Simulation summary

O vacancy near where SiO2 meets the (1-100) face of 4H-SiC, a-SiO2 side, 1.3 Å from interface 1, site with 2 Si nearest neighbors
functional: r²SCAN
remark: one site in one model; a metastable level in HSE06; its rebonding leaves an atom further out short of a bond; not converged with the cell's size; the same calculation in HSE06 missed its lab check
E(+2/+1) − E_V in terms of the 4H-SiC valence band edge: 0.21 eV

carbon interstitial (C_i) in the vicinity of the Al2O3–4H-SiC(0001) interface, 0.7 Å into the amorphous Al2O3 from interface 1, the Si face, (0001), of 4H-SiC against Al2O3, bonded to 1 C + 3 Si at charge +2, bonded to 4 Si at charge -2
functional: r²SCAN
remark: one site in one model; includes a wider rearrangement of the stack; the defect moves or rebonds away from this site; not converged with the cell's size; its depth differs with its charge; the same calculation in HSE06 missed its lab check
E(+2/-2) − E_V in terms of the 4H-SiC valence band edge: 1.28 eV